Calculated properties

We ran r2SCAN+rVV10 on an Al atom (in C2H6AlO; bonded to O and C, and to 2 O of the surface) of the adsorbed product of the step O-AlEt2* + H2O → O-AlEt(OH)* + C2H6 (earlier: AlEt3 monomer binds at O-H and loses Et as C2H6) on OH-terminated α-cristobalite SiO₂(101) bearing 4.9 single Si–OH groups per square nanometer (surface concentration Γ = 0.61 nm⁻²) (remark: the product may have lower forms) and found that its bond length d(Al-O) is 1.74 angstrom, its bond length d(Al-C) is 1.95 angstrom, its shortest Al(adsorbate)–O(surface) bond length is 1.73 angstrom, its largest Al(adsorbate)–O(surface) bond distance is 1.99 angstrom and its vertical offset Δz from the highest non-H atom of the pre-adsorption surface is 0.9 angstrom.

When an isolated slab with 4 metal-atom layers built from bulk ferroelectric Pca21 ZrO₂ in the (011) orientation (polarization along c, 1 F⁻ adsorbed on the positive surface and 1 O replaced by F on the negative surface per 38 Å² cell) is calculated with r2SCAN+rVV10 (remark: the same calculation in HSE06 missed its lab check; the k-mesh can miss a band edge), the bulk-referenced ionization potential of the positively polarized surface is 8.43 eV and the E_vac − E_VBM(bulk) at the negative polar surface is 6.63 eV.

When a Si atom (bonded to 3 C and Cl) of intact adsorbed SiMe3Cl on OH-terminated m-HfO₂(-111) (terminal OH: 2.3 nm⁻², bridging OH: 2.3 nm⁻²) (surface concentration Γ = 0.76 nm⁻²) is calculated with HSE06 ΔSCF on r2SCAN+rVV10 geometries (remark: its lab check passed, but had no case like this; at best metastable, as a reacted form is lower), the Si 2p3/2 BE (vs. E_vac of the adsorbate-free surface, one-point calibration to experiment) is 106.82 eV.

We ran DFT (PBEsol) on interstitial potassium diffusion in ordered Hf₀.₅Zr₀.₅O₂ (Pc, no. 7) (an ordered alloy, path: the lowest for long-range travel along one line, charge +1) (remark: not checked against measurements) and found that its migration energy barrier is 1.53 eV.

When the gas-phase dissociation TaOF → TaO + F is calculated with PBE0-D3(BJ)//ωB97X-D3(BJ) (remark: not checked against measurements), the bond cleavage energy at 0 K is 5.94 eV.

When the reaction CH2CHCH* → CH2CCH* + H* on Al/Rh-terminated RhAl(110) is calculated with rev-vdW-DF2 (remark: not checked against measurements), the energy change of the surface reaction, each species adsorbed on its own is -0.43 eV.

We ran r2SCAN ΔSCF on r2SCAN+rVV10 geometries on a surface Mo atom (bonded to 10 Mo, and to Cl of the adsorbate; level with the adsorbate-free surface's top heavy atom; one of 3 alike) beside reacted SiMe3Cl (split into C3H9Si (on Mo) and Cl (on Mo)) on pristine molybdenum (110) substrate (surface concentration Γ = 0.89 nm⁻²) (remark: its lab check passed, but had no case like this; other products may be lower) and found that its BE(Mo 3d5/2) relative to the Fermi edge with single-line experimental calibration is 227.73 eV, its binding energy offset of the molybdenum 3d5/2 photoemission peak from the substrate's own peak is -0.16 eV, its ΔBE_initial(Mo 3d5/2) vs. substrate peak is -0.01 eV and its final-state contribution to the Mo 3d5/2 core-level shift relative to the substrate peak is -0.15 eV.

When the reactant complex of the gas-phase oxidative addition Rh(C2H4)(acac) + SiH2Cl2 → Rh(SiH2Cl)(C2H4)(acac)Cl (singlet; acac: acetylacetonate) is calculated with ωB97X-D3(BJ), the Si–Cl distance (bond broken in the reaction) is 2.07 angstrom, the Mayer bond order of the reaction's scissile Si–Cl bond is 1.10, the Rh-Si bond distance (bond that forms during the reaction) is 2.23 angstrom, the MBO of the Rh–Si bond that forms in the reaction is 0.92, the Rh-Cl bond distance (bond that forms during the reaction) is 3.39 angstrom and the MBO of the Rh–Cl bond that forms in the reaction is 0.06.

When gallium-site hafnium (Hf_Ga) in GaInZnO₄ (R3m, no. 160) (ordered structure, charge state +1, phonon-carrier scattering neglected, directionally averaged) is calculated with PBEsol (partly with r2SCAN force constants) + T-matrix and Boltzmann transport (remark: the same calculation in r2SCAN missed its lab check on dopants that give free carriers; the defect's scattering is probably a little low; the real, disordered material conducts heat much less well), the 300 K lattice thermal conductivity at a defect density of 1E17 cm-3 is 23.2 W/m·K, the lattice thermal conductivity at room temperature for a defect concentration of 1 × 10¹⁸ cm⁻³ is 23.2 W/m·K, the κ_ph (T = 300 K, n_def = 1 × 10¹⁹ cm⁻³) is 22.8 W/m·K, the lattice contribution to the thermal conductivity at room temperature with 1 × 10²⁰ defects per cm³ is 19.8 W/m·K and the κ_lat(300 K) at a defect concentration of 1×10²¹ cm⁻³ is 11.9 W/m·K.

When the aqueous conversion of [Cd(C6H4N3)(H2O)5]⁺ (octahedral, singlet, ligand bound by 1 ring N) to [Cd(C6H4N3)(H2O)4]⁺ (trigonal bipyramidal, singlet, ligand bound by 1 ring N) (balanced by liquid water; ligand, in any protonation state: benzotriazole) is calculated with PBE0-D3(BJ)/SMD//B3LYP-D4 with no outer waters (remark: not checked against measurements), the standard free energy change ΔG° at 25 °C is 4.6 kJ/mol.

We ran DFT (r2SCAN) on an O atom (bonded to 4 In; 4.00 Å from the defect) at an O vacancy holding one H (charge +1; as H on metal; the missing O was bonded to 3 In; nearest metals In at 1.6 Å, In at 2.2 Å, In at 2.4 Å, In at 3.1 Å and In at 3.8 Å) in amorphous-phase In₂O₃ (remark: not checked against measurements; a learned potential made the glass; includes a lasting rearrangement of the glass; without the cell's charged background, about 0.2 eV higher per unit of positive charge; with the core hole its sign may differ) and found that its O 1s binding energy shift in the initial-state approximation, relative to the O mean in the pristine film is 0.11 eV and its O 1s BE shift (initial state only, same atom, defective minus pristine) is 0.19 eV.

We ran HSE06-D3(BJ)//r2SCAN+rVV10 on the reaction Zn(C2H5)* + F* + C2H6(g) → Zn(C2H5)2* + HF(g) at a top Zn atom (originally bonded to 5 F) on (110) ZnF₂ (1.65 nm² surface cell) (remark: not checked against measurements; a state may be metastable) and found that its reaction energy of ligand uptake is 2.76 eV.

We ran r2SCAN+rVV10 on a shorted capacitor of polar (Pca21) Hf0.5Zr0.5O2 (001) between Si-ended MoSi2(001) electrodes (8 cation planes thick, ordered alloy, tetragonal MoSi2 strained to fit the film, abrupt single-domain model, polarization counted from cubic fluorite, at the interface that the polarization points away from) (remark: not checked against measurements) and found that its distance between the film's outermost cation plane and the first electrode plane is 2.72 angstrom, its rumpling of the electrode's first atomic plane is 0.32 angstrom, its Bader charge per unit area of the electrode half nearer the interface is 4.67 e/nm², its mean Bader charge q_Bader of the film's outermost O is -1.50 e and its max. height of film O above the film's terminating cation layer is 1.74 angstrom.

When Sn-doped rutile TiO₂ (1 Sn replacing Ti in 8 formula units) ((110) film clamped to the lattice of IrO2, space group P1, the ideal rutile cell's axes a ≤ b, single domain at 0 K and fixed strain) is calculated with DFT (PBEsol) (remark: the same calculation in r2SCAN+rVV10 missed its lab check; seems to include a switch that may be irreversible; the cell is polar, so this may be a frozen ferroelectric's response; r2SCAN+rVV10 missed a lab check of how strain shifts anatase's soft mode; undoped rutile TiO2 comes out much too soft), the induced polarization along the film normal at E = 1 MV/cm (softer bias polarity) is 33.95 μC cm⁻² and the volumetric energy storage density (ESD) at 1 MV/cm across the film thickness in the softer bias polarity is 13.88 J/cm³.

We ran DFT (r2SCAN) on a Zn atom (bonded to 4 O; 3.83 Å from the defect) at interstitial H (charge +1; as a hydroxyl; nearest metals In at 2.6 Å, In at 2.6 Å, In at 3.0 Å, Ga at 3.2 Å and In at 3.8 Å) in amorphous phase of In-Ga-Zn-O with 3:1:1 cation stoichiometry (remark: such values missed their lab check; a learned potential made the glass) and found that its ⁶⁷Zn C_Q is 32.4 MHz and its EFG asymmetry parameter η is 0.42.

We ran ωB97M-V/C-PCM//B3LYP-D4 with no outer waters on the complexation equilibrium [Sn(H₂O)₅]²⁺ + HPO₄²⁻ ⇌ [Sn(HPO₄)(H₂O)₃] + 2 H₂O in water (ligand, in any protonation state: phosphate) (remark: the same calculation in ωB97M-V/SMD missed its lab check) and found that its log₁₀ K_bind (25 °C) is 31.8.